Calculations on Cs3O9Pu2Sr (space group Cm, #8) with r2SCAN+U yield a ΔHf of -2.46 eV/atom.
Calculations on FeO8P2Zn (space group P21/m, #11) with r2SCAN+U yield a 3d-projected electron count per Zn site in the occupied bands of 9.9, a DOS-weighted average of E − EF over occupied Zn 3d states of -4.43 eV, a 3d-projected electron count per Fe site in the occupied bands of 5.6, a DOS-weighted average of E − EF over occupied Fe 3d states of -5.92 eV, a 3p-projected electron count per P site in the occupied bands of 1.0 and a DOS-weighted average of E − EF over occupied P 3p states of -5.10 eV.
Calculations on Co2FeY (space group R-3m, #166) with r²SCAN yield a slope of ln(magnetic moment) vs. ln(volume) of 0.75 and an inverse volume compressibility of 128 GPa.
With r²SCAN, we obtain for BiCa2Pt4Sn3 (space group P-4m2, #115) an intraband plasma frequency of 4.62 eV, an RMS Fermi velocity of 6.74 ×10⁵ m/s, an electrical resistivity times electron MFP of 16.1 ×10⁻¹⁶ Ω m², a minimum plasma frequency of 2.80 eV, a maximum plasma frequency of 5.30 eV and a resistivity scaling figure of merit ρλ for the best axis of 12.0 ×10⁻¹⁶ Ω m².